Calculations on a free-standing (101) slab of tetragonal (P42/nmc) HfO<sub>2</sub> with 6 cation layers (indexed on a 3.6 × 3.6 × 5.2 Å cell, with 2 H2O taken up on each face, doped with 2 Al for Hf and 1 O vacancy per 45 Å² cell, dopants in the outermost cation layer at the face with the lower vacuum level before doping) with PBEsol on r2SCAN+rVV10 geometries (remark: the same calculation in r2SCAN+rVV10 missed its lab check; includes the doped film's leaving its phase) yield a segregation energy from the film's middle (negative if favorable) of -0.450 eV per Al.